Relaxed structures from a DFT study of one He atom in amorphous In2O3

They can include metastable forms, forms that only their symmetry keeps from distorting, and reference structures, such as a clean host or a free molecule. Many lattices were held, and may come from another functional. Learned potentials proposed many of the starting structures, and made any amorphous part.

A cell of the film with one added He (1 He, 42 In and 63 O atoms), relaxed in r2SCAN+rVV10:
106
Lattice="11.0326 0.1189 -0.1211 0.1202 11.4034 -0.1366 -0.1226 -0.1391 10.7845" pbc="T T T"
O 10.679 11.5 -0.068
In 6.083 0.401 -0.036
In 10.416 6.904 0.007
O 9.887 3.36 0.283
O 3.86 2.944 0.542
In 5.04 6.329 0.453
In 0.616 9.609 0.467
In 2.279 4.372 0.644
O 1.379 7.547 0.592
O 4.188 11.382 0.628
O 6.296 4.507 0.84
In 8.106 2.714 0.977
O 9.748 8.845 0.998
O 6.859 7.294 1.113
O 7.109 10.253 1.097
O 4.248 8.252 1.245
In 0.081 1.752 1.255
O 9.452 6.169 1.64
O 6.499 1.604 1.688
O 3.522 5.672 2.014
In 5.17 3.12 2.165
O 1.04 3.75 2.229
O 9.401 1.271 2.327
O 1.776 9.748 2.294
In 2.374 7.624 2.391
In 5.993 8.784 2.446
In 8.531 10.847 2.501
In 3.38 11.338 2.549
In 7.366 5.613 2.566
O 1.353 1.076 2.785
O 8.493 3.817 2.772
In 10.496 5.001 2.981
In 9.643 7.972 3.027
O 4.054 1.837 3.413
O 0.514 6.912 3.54
O 7.803 8.992 3.483
O 5.048 10.308 3.524
O 5.894 6.995 3.667
O 5.816 4.339 3.767
In 2.066 2.829 3.862
O 10.122 9.953 3.857
In 0.84 10.883 4.007
In 4.201 5.751 4.128
O 8.706 6.355 4.131
In 9.07 2.317 4.205
O 3.168 7.629 4.334
O 7.726 0.509 4.388
In 5.652 0.7 4.648
O 10.61 3.802 4.643
O 2.76 11.086 4.609
O 2.355 4.817 4.656
O 10.481 0.922 5.237
In 7.227 7.513 5.229
In 3.848 9.446 5.318
In 1.305 7.085 5.541
In 9.136 10.818 5.694
O 2.262 2.242 5.82
O 8.196 3.184 5.938
In 6.266 4.11 5.907
O 5.428 2.222 6.021
O 1.898 9.003 6.207
In 9.648 4.881 6.299
O 4.584 5.31 6.255
O 8.148 9.007 6.345
O 5.057 11.006 6.276
O 10.483 6.834 6.444
O 5.427 8.348 6.427
O 7.477 5.861 6.564
In 2.473 4.255 6.707
In 0.548 1.664 6.92
In 3.837 1.333 7.089
O 7.749 0.29 7.343
O 2.301 6.266 7.273
O 10.467 10.32 7.34
O 0.446 3.777 7.375
In 6.547 10.005 7.526
In 4.45 6.911 7.621
In 9.622 8.277 7.759
O 2.001 0.456 7.945
In 7.884 2.336 7.93
In 1.439 9.79 8.037
He 3.896 10.272 8.057
O 10.012 1.739 8.231
O 3.213 3.06 8.197
O 6.321 3.757 8.313
O 8.982 4.295 8.336
In 7.405 5.572 8.68
O 3.237 8.168 8.829
O 8.339 9.608 8.963
In 9.271 -0.007 9.138
O 4.703 1.176 9.223
In 10.725 3.537 9.234
O 0.272 8.207 9.169
In 1.823 6.678 9.296
O 5.766 6.683 9.26
O 8.747 7.022 9.402
In 4.71 3.422 9.546
O 5.779 9.768 9.508
O 7.672 1.347 9.944
In 2.721 0.986 10.027
O 3.44 5.297 9.992
O 2.041 10.328 10.01
O 0.595 5.166 10.164
In 3.903 9.352 10.383
O 1.245 2.341 10.475
In 7.596 8.541 10.545

A cell of the film with one added He (1 He, 42 In and 63 O atoms), relaxed in r2SCAN+rVV10:
106
Lattice="11.0326 0.1189 -0.1211 0.1202 11.4034 -0.1366 -0.1226 -0.1391 10.7845" pbc="T T T"
In 6.097 0.401 -0.044
In 10.425 6.864 -0.013
O 10.644 11.491 -0.041
O 9.886 3.381 0.282
In 0.607 9.597 0.438
In 5.042 6.342 0.456
O 3.843 2.946 0.566
O 1.39 7.531 0.584
O 4.198 11.393 0.646
In 2.275 4.384 0.654
O 6.282 4.475 0.807
O 9.748 8.794 0.919
In 8.092 2.755 0.967
O 6.858 7.289 1.109
O 7.099 10.237 1.078
O 4.248 8.27 1.221
In 0.059 1.758 1.251
O 9.441 6.165 1.622
O 6.517 1.591 1.693
O 3.527 5.68 2.023
In 5.166 3.09 2.179
O 1.036 3.792 2.247
O 9.38 1.323 2.327
O 1.766 9.757 2.263
In 2.37 7.64 2.388
In 5.973 8.784 2.447
In 8.447 10.931 2.491
In 7.365 5.628 2.567
In 3.372 11.344 2.559
O 1.35 1.111 2.775
O 8.475 3.845 2.779
In 10.484 5.047 3.001
In 9.62 8.018 2.961
O 4.042 1.835 3.446
O 0.499 6.955 3.538
O 7.774 9.006 3.482
O 5.034 10.308 3.549
O 5.906 6.974 3.65
O 10.051 10.062 3.691
O 5.807 4.32 3.768
In 2.009 2.859 3.894
In 0.798 10.914 3.933
In 4.204 5.741 4.125
O 8.737 6.396 4.111
In 9.063 2.339 4.201
O 3.191 7.621 4.314
O 7.69 0.542 4.406
O 10.628 3.794 4.628
O 2.704 11.054 4.598
In 5.612 0.692 4.687
O 2.312 4.87 4.712
O 10.476 0.926 5.237
In 7.243 7.518 5.215
In 3.815 9.437 5.338
He 10.611 8.753 5.384
In 1.357 6.975 5.537
In 9.121 10.849 5.691
O 2.29 2.24 5.836
O 8.208 3.18 5.946
In 6.274 4.101 5.907
O 5.448 2.204 6.071
O 4.593 5.298 6.246
O 1.915 8.92 6.213
In 9.675 4.842 6.329
O 8.189 9.007 6.327
O 4.996 10.974 6.337
O 5.458 8.334 6.4
O 7.49 5.854 6.545
O 10.55 6.741 6.527
In 2.494 4.231 6.751
In 0.57 1.618 6.929
In 3.863 1.327 7.157
O 7.733 0.281 7.346
O 2.351 6.238 7.315
O 10.491 10.326 7.337
O 0.462 3.728 7.378
In 6.54 9.983 7.518
In 4.466 6.919 7.607
In 9.647 8.262 7.758
In 7.88 2.327 7.941
O 2.043 0.43 7.957
In 1.496 9.771 8.025
O 10.018 1.72 8.228
O 3.221 3.052 8.253
O 6.319 3.76 8.313
O 8.98 4.272 8.348
In 7.406 5.572 8.659
O 3.246 8.236 8.774
O 8.334 9.592 8.948
In 9.401 11.378 8.996
In 10.732 3.519 9.233
O 0.293 8.219 9.167
O 4.719 1.197 9.258
In 1.848 6.701 9.305
O 5.771 6.693 9.251
O 8.758 7.006 9.379
O 5.765 9.798 9.482
In 4.735 3.44 9.591
O 7.685 1.351 9.947
O 3.448 5.314 10.007
O 2.033 10.349 10.022
In 2.732 0.997 10.059
O 0.615 5.157 10.139
In 3.905 9.386 10.357
O 1.239 2.335 10.488
In 7.621 8.522 10.541

A cell of the film with one added He (1 He, 42 In and 63 O atoms), relaxed in r2SCAN+rVV10:
106
Lattice="11.0326 0.1189 -0.1211 0.1202 11.4034 -0.1366 -0.1226 -0.1391 10.7845" pbc="T T T"
In 6.06 0.403 -0.061
In 10.433 6.968 -0.012
O 10.696 11.503 0.01
O 9.856 3.352 0.256
O 3.828 3.007 0.436
In 5.044 6.377 0.441
In 2.259 4.408 0.616
O 1.398 7.599 0.594
In 0.691 9.664 0.578
O 4.177 11.407 0.696
O 6.268 4.602 0.848
In 8.098 2.697 0.956
O 9.761 8.934 1.038
O 6.85 7.354 1.118
O 7.129 10.298 1.121
In 0.097 1.785 1.284
O 4.26 8.281 1.25
O 6.395 1.737 1.514
O 9.427 6.221 1.594
O 3.511 5.676 2.013
In 5.091 3.234 2.111
O 0.977 3.792 2.175
O 9.359 1.291 2.264
In 2.407 7.635 2.4
O 1.88 9.761 2.367
In 8.695 10.758 2.423
In 6.008 8.849 2.479
In 7.342 5.628 2.55
In 3.394 0.151 2.823
O 8.489 3.816 2.759
O 1.283 1.067 2.854
In 10.418 4.996 2.934
In 9.672 7.943 3.041
O 3.79 2.176 3.275
O 0.528 6.892 3.488
O 7.854 8.961 3.495
O 5.89 7.026 3.653
O 5.167 10.372 3.689
He 6.637 2.252 3.786
O 5.804 4.398 3.766
In 1.904 2.932 3.884
O 10.227 9.894 3.858
In 4.191 5.752 4.147
O 8.735 6.297 4.12
In 0.956 10.825 4.079
In 9.139 2.257 4.177
O 7.927 0.381 4.335
O 3.191 7.634 4.353
O 10.64 3.764 4.595
O 2.265 4.941 4.713
O 2.866 11.174 4.693
In 6.074 0.348 5.204
In 7.244 7.465 5.216
O 10.535 0.871 5.252
In 3.835 9.425 5.348
In 1.304 7.029 5.498
In 9.239 10.714 5.683
O 2.212 2.292 5.823
O 8.179 3.106 5.891
In 6.232 4.031 5.881
O 5.377 2.11 5.973
O 1.779 9.044 6.091
In 9.617 4.851 6.26
O 4.565 5.246 6.269
O 10.49 6.789 6.426
O 5.466 8.274 6.411
O 8.18 8.935 6.361
O 7.474 5.792 6.526
O 4.928 10.853 6.559
In 2.44 4.274 6.731
In 0.534 1.658 6.934
In 3.747 1.296 7.036
O 7.532 0.236 7.056
O 2.314 6.301 7.286
O 0.405 3.772 7.373
O 10.473 10.308 7.395
In 4.44 6.887 7.614
In 6.544 9.862 7.615
In 9.648 8.237 7.758
O 1.981 0.431 7.946
In 7.869 2.255 7.892
In 1.502 9.759 8.018
O 9.966 1.697 8.207
O 3.175 3.04 8.186
O 6.323 3.716 8.268
O 8.956 4.261 8.303
In 7.404 5.554 8.65
O 3.23 8.293 8.741
O 8.326 9.639 8.958
In 9.473 11.366 9.071
O 4.682 1.163 9.211
In 10.695 3.552 9.227
O 5.775 6.677 9.226
O 0.273 8.192 9.167
In 1.842 6.726 9.299
O 8.732 7.038 9.395
In 4.702 3.417 9.479
O 5.767 9.723 9.575
O 7.693 1.258 9.856
In 2.724 1.015 10.042
O 3.432 5.376 9.964
O 2.02 10.363 10.022
O 0.583 5.198 10.147
In 3.866 9.398 10.404
O 1.205 2.341 10.452
In 7.591 8.567 10.563

A cell of the film with one added He (1 He, 42 In and 63 O atoms), relaxed in r2SCAN+rVV10:
106
Lattice="11.0326 0.1189 -0.1211 0.1202 11.4034 -0.1366 -0.1226 -0.1391 10.7845" pbc="T T T"
In 6.097 0.401 -0.05
He 8.32 5.067 -0.086
O 10.682 11.512 -0.058
In 10.445 6.949 -0.025
O 9.919 3.324 0.282
In 5.045 6.355 0.445
O 3.852 2.96 0.532
In 0.641 9.637 0.483
In 2.283 4.395 0.632
O 1.415 7.585 0.564
O 4.202 11.391 0.624
O 6.204 4.544 0.878
In 8.168 2.619 1.001
O 9.766 8.869 0.984
O 6.887 7.299 1.087
O 7.13 10.258 1.082
O 4.266 8.282 1.196
In 0.136 1.748 1.26
O 9.511 6.198 1.625
O 6.501 1.603 1.673
O 3.501 5.706 2.005
In 5.172 3.115 2.159
O 1.064 3.735 2.222
O 9.423 1.261 2.329
O 1.8 9.743 2.316
In 2.394 7.629 2.381
In 6.007 8.79 2.417
In 8.563 10.826 2.498
In 3.399 11.338 2.546
In 7.359 5.603 2.56
O 8.502 3.814 2.744
O 1.367 1.057 2.807
In 10.512 4.993 2.953
In 9.667 7.963 3.009
O 4.074 1.836 3.416
O 0.54 6.909 3.52
O 7.819 8.979 3.461
O 5.072 10.299 3.532
O 5.899 6.992 3.629
O 5.819 4.331 3.771
In 2.076 2.815 3.871
O 10.142 9.945 3.855
In 4.207 5.748 4.117
O 8.716 6.348 4.1
In 0.887 10.832 4.07
In 9.089 2.309 4.201
O 3.186 7.628 4.337
O 7.738 0.498 4.379
O 10.624 3.796 4.62
O 2.814 11.114 4.612
In 5.66 0.677 4.665
O 2.366 4.808 4.651
O 10.509 0.916 5.241
In 7.244 7.527 5.189
In 3.85 9.442 5.325
In 1.307 7.087 5.518
In 9.155 10.825 5.695
O 2.288 2.242 5.834
O 8.21 3.18 5.922
In 6.272 4.094 5.888
O 5.46 2.194 6.039
O 1.811 9.062 6.102
O 4.592 5.298 6.249
In 9.674 4.873 6.277
O 8.163 9.011 6.33
O 5.029 10.978 6.333
O 10.49 6.831 6.42
O 5.454 8.336 6.386
O 7.481 5.857 6.498
In 2.494 4.261 6.707
In 0.575 1.658 6.929
In 3.861 1.329 7.116
O 7.76 0.297 7.33
O 2.318 6.288 7.253
O 10.495 10.333 7.347
O 0.469 3.777 7.366
In 6.554 10.006 7.516
In 4.463 6.924 7.587
In 9.647 8.293 7.737
O 2.048 0.44 7.947
In 7.898 2.343 7.922
In 1.496 9.783 8.012
O 10.028 1.749 8.223
O 3.238 3.075 8.204
O 6.343 3.777 8.315
O 8.997 4.315 8.302
In 7.411 5.62 8.589
O 3.226 8.277 8.703
O 8.345 9.623 8.949
In 9.299 -0.003 9.13
O 0.293 8.206 9.143
O 4.73 1.201 9.232
In 10.732 3.551 9.226
O 5.771 6.71 9.229
In 1.849 6.709 9.275
O 8.764 7.042 9.364
O 5.777 9.79 9.482
In 4.734 3.447 9.555
O 7.694 1.34 9.934
In 2.747 1.005 10.032
O 3.442 5.346 9.973
O 2.038 10.352 10.015
O 0.606 5.187 10.15
In 3.904 9.382 10.327
O 1.259 2.352 10.453
In 7.613 8.547 10.526

A cell of the film with one added He (1 He, 42 In and 63 O atoms), relaxed in r2SCAN+rVV10:
106
Lattice="11.0326 0.1189 -0.1211 0.1202 11.4034 -0.1366 -0.1226 -0.1391 10.7845" pbc="T T T"
In 6.079 0.4 -0.026
In 10.429 6.914 0.03
O 10.655 11.496 -0.036
O 9.894 3.358 0.314
In 5.048 6.338 0.463
In 0.616 9.626 0.507
O 3.859 2.957 0.56
O 1.397 7.583 0.584
O 4.181 11.382 0.645
In 2.285 4.367 0.68
O 6.277 4.518 0.859
In 8.114 2.689 0.991
O 9.756 8.835 1.018
O 6.861 7.296 1.118
O 7.112 10.247 1.103
O 4.245 8.266 1.217
In 0.087 1.738 1.287
O 9.441 6.159 1.642
O 6.492 1.599 1.692
O 3.51 5.687 2.022
In 5.171 3.108 2.185
O 9.386 1.263 2.342
O 1.047 3.711 2.257
O 1.779 9.732 2.337
In 2.382 7.621 2.396
In 5.986 8.782 2.447
In 8.537 10.828 2.518
In 7.35 5.6 2.57
In 3.373 11.327 2.565
O 1.34 1.042 2.825
O 8.473 3.8 2.78
In 10.486 4.965 2.954
In 9.642 7.947 3.057
O 4.053 1.825 3.43
O 0.517 6.884 3.506
O 7.8 8.972 3.486
O 5.044 10.289 3.554
O 5.874 6.987 3.66
O 5.796 4.327 3.792
In 2.065 2.796 3.893
O 10.119 9.939 3.877
In 4.186 5.74 4.143
O 8.671 6.326 4.13
In 0.861 10.831 4.089
In 9.055 2.3 4.218
O 7.707 0.491 4.402
O 3.154 7.615 4.355
O 10.584 3.799 4.644
O 2.789 11.107 4.635
In 5.629 0.669 4.688
O 2.346 4.797 4.671
In 7.214 7.509 5.228
O 10.475 0.912 5.26
In 3.824 9.431 5.349
In 1.276 7.081 5.524
In 9.125 10.817 5.713
O 2.249 2.233 5.857
O 8.172 3.173 5.942
In 6.237 4.088 5.929
O 5.413 2.191 6.054
O 1.798 9.047 6.128
In 9.596 4.894 6.252
O 4.557 5.293 6.278
O 10.389 6.903 6.288
O 5.42 8.323 6.41
O 8.118 9.014 6.353
O 5.002 10.97 6.354
O 7.459 5.851 6.569
In 2.446 4.257 6.73
In 0.537 1.654 6.949
In 3.821 1.316 7.132
O 2.257 6.277 7.292
O 7.737 0.291 7.359
O 0.419 3.774 7.384
O 10.468 10.326 7.363
In 6.525 10 7.538
In 4.446 6.907 7.619
In 9.621 8.295 7.743
In 7.885 2.337 7.947
O 2.012 0.425 7.967
In 1.468 9.764 8.033
O 3.191 3.063 8.223
O 10.013 1.736 8.262
O 6.311 3.761 8.326
O 8.972 4.284 8.339
He 10.72 5.971 8.269
In 7.402 5.576 8.689
O 3.222 8.257 8.736
O 8.33 9.602 8.973
O 0.28 8.182 9.144
In 9.269 -0.015 9.153
O 4.695 1.188 9.25
In 10.724 3.538 9.262
In 1.861 6.702 9.341
O 5.766 6.708 9.258
O 8.759 7.019 9.411
O 5.76 9.794 9.503
In 4.701 3.425 9.558
In 2.714 0.977 10.049
O 7.671 1.344 9.955
O 3.452 5.326 9.994
O 2.018 10.328 10.035
O 0.632 5.151 10.253
In 3.894 9.374 10.352
O 1.24 2.324 10.497
In 7.612 8.533 10.56

A cell of the film with one added He (1 He, 42 In and 63 O atoms), relaxed in r2SCAN+rVV10:
106
Lattice="11.0114 0.0667 -0.1634 0.0667 11.1429 -0.1316 -0.1634 -0.1316 11.095" pbc="T T T"
O 6.404 5.628 0.023
In 4.333 9.751 0.119
O 0.197 7.822 0.247
In 6.13 3.581 0.266
O 3.356 0.644 0.507
O 3.974 3.925 0.478
O 0.535 10.548 0.566
In 7.64 0.726 0.722
In 9.802 3.219 0.799
O 2.904 8.421 0.791
In 7.248 8.328 1.086
In 4.527 5.979 1.224
In 10.121 6.496 1.192
O 0.834 2.217 1.374
In 2.058 3.992 1.459
O 6.171 1.99 1.7
O 8.107 10.134 1.692
O 10.938 4.678 1.917
In 1.23 9.053 1.864
O 5.1 10.185 2.061
O 9.052 1.663 2.176
O 2.659 5.859 2.238
O 5.699 7.453 2.219
In 4.353 1.034 2.381
O 8.518 7.199 2.424
O 8.264 4.392 2.694
O 5.549 4.645 2.722
O 3.002 2.702 2.928
O 0.17 7.48 3.016
In 1.283 1.378 3.247
In 9.272 10.928 3.187
O 0.334 10.548 3.265
In 7.341 2.623 3.417
In 6.913 6.032 3.445
O 2.57 8.57 3.645
In 4.662 8.822 3.577
He 7.075 8.951 3.599
In 10.086 4.406 3.814
O 2.858 0.162 3.957
In 1.916 6.563 4.076
In 4.435 3.676 4.167
O 5.365 1.795 4.274
In 9.652 7.81 4.289
O 8.115 1.07 4.619
O 0.274 2.664 4.554
O 5.378 7.104 4.829
O 8.809 9.649 4.905
O 2.987 4.845 5.031
In 1.491 9.858 4.962
O 8.746 3.634 5.218
O 0.298 5.569 5.181
O 8.106 6.645 5.199
O 5.466 9.958 5.212
In 4.078 0.591 5.67
In 9.76 1.908 5.848
O 5.875 4.399 5.754
O 0.107 8.414 5.871
In 7.036 -0.021 6.076
O 0.103 0.153 6.079
In 1.498 3.742 6.104
O 2.548 7.269 6.132
In 4.238 5.973 6.348
In 6.591 7.951 6.322
O 2.835 2.146 6.418
O 2.718 10.439 6.569
In 8.112 4.977 6.656
In 9.934 9.954 6.861
O 5.534 1.047 7.185
In 0.678 6.752 7.161
O 8.741 0.657 7.252
O 0.069 2.705 7.412
O 7.404 9.512 7.352
In 5.738 3.116 7.5
In 1.441 0.957 7.621
O 4.907 7.648 7.634
O 9.981 5.617 7.684
In 3.146 8.77 7.749
O 7.783 3.33 7.935
O 1.698 4.873 7.905
O 7.256 6.471 7.965
O 4.608 4.852 8.089
O 9.907 8.446 8.275
O 1.58 7.826 8.723
O 0.399 10.937 8.863
In 8.686 1.762 9.037
In -0.015 4.125 9.106
In 8.963 6.752 9.184
O 3.69 10.112 9.204
O 2.353 1.985 9.318
In 5.556 6.447 9.337
In 7.053 9.643 9.369
O 5.139 2.737 9.507
In 3.183 4.111 9.506
In 4.234 0.917 9.652
O 8.648 11.008 9.913
O 10.431 2.455 9.986
In 10.318 9.557 10.011
O 3.706 6.188 10.287
O 9.516 5.237 10.541
O 5.755 8.317 10.471
O 8.404 8.279 10.505
O 5.878 -0.086 10.583
O 1.361 4.754 10.62
In 1.81 6.915 10.553
In 1.139 0.887 10.764
O 7.837 2.532 10.872

A cell of the film with one added He (1 He, 42 In and 63 O atoms), relaxed in r2SCAN+rVV10:
106
Lattice="11.0114 0.0667 -0.1634 0.0667 11.1429 -0.1316 -0.1634 -0.1316 11.095" pbc="T T T"
O 6.4 5.629 0.029
In 4.316 9.74 0.097
O 0.197 7.822 0.236
In 6.126 3.58 0.283
O 3.347 0.648 0.491
O 3.973 3.925 0.48
O 0.542 10.545 0.571
In 7.643 0.721 0.72
In 9.796 3.222 0.81
O 2.903 8.399 0.781
In 7.259 8.326 1.089
In 4.527 5.991 1.221
In 10.133 6.496 1.186
O 0.828 2.218 1.382
In 2.059 3.994 1.461
O 6.17 1.975 1.712
O 8.148 10.115 1.668
O 10.941 4.68 1.922
In 1.239 9.049 1.862
O 5.026 10.172 2.037
O 9.045 1.652 2.181
O 2.668 5.857 2.244
O 5.723 7.461 2.232
In 4.33 1.038 2.368
O 8.521 7.185 2.42
O 8.269 4.379 2.692
O 5.55 4.647 2.713
O 3 2.705 2.929
O 0.173 7.482 3.01
In 9.273 10.925 3.192
In 1.276 1.38 3.255
O 0.333 10.546 3.27
In 7.349 2.618 3.43
In 6.917 6.025 3.448
He 6.681 10.94 3.35
O 2.581 8.573 3.643
In 4.686 8.816 3.582
In 10.091 4.412 3.821
O 2.855 0.169 3.961
In 1.92 6.567 4.075
In 4.439 3.679 4.164
O 5.363 1.797 4.28
In 9.63 7.813 4.263
O 0.277 2.668 4.564
O 8.154 1.09 4.651
O 5.375 7.088 4.826
O 8.72 9.622 4.859
O 2.993 4.847 5.034
In 1.488 9.852 4.961
O 8.755 3.65 5.226
O 0.309 5.57 5.184
O 8.103 6.641 5.197
O 5.474 9.929 5.239
In 4.074 0.593 5.671
O 5.881 4.394 5.753
In 9.765 1.919 5.866
O 0.073 8.419 5.853
In 7.04 -0.014 6.088
O 0.087 0.139 6.086
In 1.503 3.747 6.112
O 2.54 7.277 6.129
In 6.593 7.97 6.299
O 2.83 2.143 6.422
In 4.237 5.975 6.35
O 2.715 10.439 6.564
In 8.106 4.983 6.66
In 9.905 9.943 6.852
O 5.53 1.046 7.185
In 0.666 6.761 7.155
O 8.744 0.654 7.266
O 0.076 2.704 7.422
O 7.423 9.51 7.355
In 5.742 3.116 7.502
In 1.438 0.951 7.624
O 4.914 7.649 7.626
O 9.981 5.616 7.684
In 3.153 8.769 7.738
O 7.787 3.326 7.934
O 1.697 4.882 7.91
O 7.258 6.477 7.964
O 4.61 4.85 8.086
O 9.92 8.443 8.273
O 1.585 7.831 8.712
O 0.404 10.946 8.879
In 8.685 1.764 9.047
In -0.015 4.127 9.11
In 8.966 6.752 9.182
O 3.704 10.115 9.187
O 2.355 1.992 9.316
In 5.561 6.446 9.334
In 7.052 9.639 9.372
O 5.147 2.74 9.512
In 3.186 4.108 9.506
In 4.234 0.922 9.653
O 8.651 11.007 9.915
O 10.428 2.46 9.996
In 10.323 9.56 10.012
O 3.708 6.184 10.28
O 9.515 5.236 10.541
In 1.808 6.91 10.536
O 5.756 8.313 10.474
O 8.404 8.277 10.498
O 5.878 -0.087 10.584
O 1.362 4.753 10.624
In 1.134 0.894 10.767
O 7.834 2.533 10.883

A cell of the film with one added He (1 He, 42 In and 63 O atoms), relaxed in r2SCAN+rVV10:
106
Lattice="11.0114 0.0667 -0.1634 0.0667 11.1429 -0.1316 -0.1634 -0.1316 11.095" pbc="T T T"
O 6.359 5.668 0.084
In 4.341 9.774 0.112
O 0.223 7.855 0.241
In 6.113 3.602 0.338
O 3.389 0.671 0.489
O 3.967 3.94 0.487
O 0.591 10.557 0.586
In 7.623 0.725 0.744
In 9.798 3.182 0.827
O 2.944 8.401 0.789
In 7.259 8.316 1.091
In 4.502 6.028 1.229
In 10.153 6.506 1.162
O 0.834 2.214 1.382
In 2.058 3.994 1.462
O 6.169 1.99 1.737
O 8.059 10.127 1.723
O 10.934 4.674 1.895
In 1.266 9.052 1.87
O 5.082 10.207 2.061
O 9.047 1.633 2.204
O 2.654 5.861 2.244
O 5.724 7.475 2.248
In 4.335 1.046 2.389
O 8.535 7.173 2.405
O 8.26 4.364 2.651
O 5.532 4.655 2.715
O 2.99 2.704 2.94
O 0.189 7.473 2.999
In 9.238 10.892 3.215
In 1.253 1.369 3.257
O 0.306 10.53 3.28
In 6.92 6.02 3.426
In 7.354 2.609 3.45
O 2.595 8.578 3.648
In 4.706 8.839 3.583
In 10.086 4.4 3.791
O 2.834 0.164 3.954
In 1.928 6.571 4.079
In 4.432 3.682 4.167
O 5.354 1.796 4.305
In 9.645 7.774 4.25
O 0.255 2.657 4.564
O 8.101 1.042 4.656
O 5.381 7.095 4.833
O 8.708 9.564 4.866
O 2.989 4.848 5.043
In 1.478 9.85 4.962
O 8.73 3.625 5.164
O 0.298 5.565 5.16
O 8.108 6.608 5.178
O 5.46 9.965 5.224
In 4.047 0.596 5.668
O 5.879 4.391 5.758
O 0.078 8.398 5.843
In 9.72 1.913 5.886
In 6.995 -0.011 6.115
O 0.064 0.135 6.093
In 1.481 3.743 6.1
O 2.546 7.278 6.128
In 6.607 7.942 6.302
O 2.802 2.141 6.409
In 4.24 5.975 6.356
In 8.106 4.957 6.63
O 2.697 10.439 6.568
In 9.868 9.912 6.799
In 0.683 6.749 7.144
O 5.47 1.031 7.237
O 8.732 0.605 7.276
O 0.053 2.709 7.421
O 7.4 9.496 7.359
In 5.742 3.108 7.501
In 1.421 0.96 7.625
O 9.97 5.62 7.649
O 4.913 7.651 7.629
In 3.155 8.777 7.745
O 7.83 3.18 7.759
O 1.691 4.882 7.898
O 7.26 6.462 7.954
O 4.624 4.851 8.094
O 9.926 8.485 8.278
O 1.576 7.837 8.704
O 0.434 10.985 8.921
In 8.707 1.74 9.054
In -0.018 4.149 9.114
In 8.984 6.798 9.144
O 3.697 10.122 9.198
O 2.388 2.006 9.302
In 5.556 6.467 9.346
In 7.08 9.643 9.384
O 5.19 2.761 9.533
In 3.194 4.112 9.511
In 4.274 0.929 9.599
He 7.503 4.542 9.551
O 10.428 2.483 9.999
In 10.361 9.593 10.014
O 8.669 11.008 9.952
O 3.702 6.19 10.267
O 9.565 5.299 10.494
In 1.814 6.926 10.532
O 5.764 8.327 10.476
O 8.418 8.284 10.51
O 5.892 -0.079 10.57
O 1.374 4.762 10.62
In 1.191 0.903 10.776
O 7.83 2.532 10.89

A cell of the film with one added He (1 He, 42 In and 63 O atoms), relaxed in r2SCAN+rVV10:
106
Lattice="11.0114 0.0667 -0.1634 0.0667 11.1429 -0.1316 -0.1634 -0.1316 11.095" pbc="T T T"
O 6.4 5.636 0.016
In 4.315 9.739 0.129
In 6.127 3.588 0.229
O 0.199 7.813 0.274
O 3.975 3.925 0.469
O 3.333 0.663 0.557
O 0.543 10.529 0.566
In 7.615 0.727 0.69
In 9.792 3.232 0.788
O 2.913 8.391 0.82
In 7.24 8.341 1.104
In 4.529 5.981 1.227
In 10.116 6.492 1.212
O 0.826 2.214 1.375
In 2.059 3.984 1.462
O 6.164 1.996 1.663
O 8.068 10.149 1.69
O 10.943 4.677 1.927
In 1.242 9.045 1.883
O 5.107 10.193 2.044
O 9.042 1.659 2.132
O 2.662 5.852 2.242
O 5.713 7.457 2.232
In 4.359 1.047 2.39
O 8.514 7.209 2.436
O 8.273 4.396 2.697
O 5.554 4.659 2.715
O 2.999 2.715 2.942
O 0.175 7.478 3.036
In 1.292 1.373 3.242
In 9.273 10.929 3.153
O 0.341 10.542 3.268
In 7.348 2.621 3.382
In 6.919 6.032 3.462
In 4.705 8.832 3.574
O 2.597 8.569 3.661
In 10.097 4.408 3.824
O 2.868 0.164 3.963
In 1.924 6.564 4.084
O 5.381 1.811 4.234
In 4.447 3.695 4.164
In 9.633 7.829 4.281
O 8.158 1.095 4.587
O 0.288 2.66 4.552
O 5.386 7.109 4.838
O 8.745 9.647 4.845
O 3.003 4.857 5.043
In 1.503 9.848 4.976
O 8.767 3.642 5.23
O 0.319 5.557 5.197
O 8.116 6.642 5.207
O 5.512 9.958 5.181
In 4.099 0.604 5.655
O 5.884 4.422 5.746
In 9.784 1.908 5.835
O 0.075 8.423 5.881
In 7.085 -0.027 6.014
O 0.113 0.135 6.081
In 1.516 3.736 6.106
O 2.527 7.279 6.156
In 6.61 7.965 6.313
O 2.849 2.139 6.433
In 4.239 5.999 6.356
O 2.751 10.43 6.577
In 8.11 4.979 6.658
In 9.929 9.954 6.89
O 5.606 1.1 7.069
O 8.753 0.667 7.233
In 0.653 6.743 7.164
O 7.484 9.508 7.334
O 0.087 2.69 7.409
In 5.742 3.129 7.489
In 1.45 0.936 7.624
O 4.896 7.68 7.638
O 9.979 5.597 7.702
He 5.198 10.126 7.673
In 3.098 8.762 7.801
O 1.705 4.863 7.911
O 7.779 3.351 7.955
O 7.253 6.484 7.968
O 4.616 4.866 8.089
O 9.898 8.416 8.291
O 1.542 7.795 8.75
O 0.355 10.92 8.839
In 8.681 1.757 9.022
In -0.002 4.1 9.1
In 8.956 6.722 9.205
O 2.314 1.986 9.335
In 5.551 6.462 9.333
O 3.476 10.143 9.297
In 7.106 9.616 9.364
O 5.106 2.721 9.483
In 3.181 4.118 9.497
In 4.169 0.926 9.736
O 8.661 10.997 9.914
O 10.423 2.442 9.984
In 10.337 9.526 10.014
O 3.703 6.192 10.288
O 5.931 11.043 10.382
O 5.755 8.332 10.461
O 8.41 8.256 10.53
O 1.357 4.742 10.624
O 9.51 5.218 10.571
In 1.802 6.894 10.58
In 1.105 0.878 10.764
O 7.826 2.532 10.845
